Calculated properties

orthorhombic BaPbZr2O6 (No. 25), +0.8% uniaxial deformation along [001] by PBE0@PBE => calculated band gap 5.64 eV